Calculated properties

compound & system & method & remark & result \\
\hline
acac adsorbed on Si-terminated CoSi2(111) & acac: acetylacetonate & rev-vdW-DF2 & - & d(O_ads–Si_surf), shortest 1.75 angstrom; d$_{max}$(C-C) within the adsorbate 1.49 angstrom; C–O bond length in the adsorbate 1.31 angstrom \\
adsorbed SO$_2$ on clean Pnma NiSi(010), with b the shortest cell edge & molecularly adsorbed at 0.89 per nm² & vdW-DF2 & the thin slab distorts; the surface is metastable, as it has a lower form & length of the shortest adsorbate-to-surface O-Si bond 1.74 angstrom \\
CH$_3$CH(CH$_3$)O/C54-TiSi$_2$(111) (Si-terminated) & - & rev-vdW-DF2 & - & d(O_ads–Si_surf), shortest 1.71 angstrom; d(O_ads–Ti_surf), shortest 2.23 angstrom; d$_{max}$(C-C) within the adsorbate 1.52 angstrom; C–O bond length in the adsorbate 1.48 angstrom \\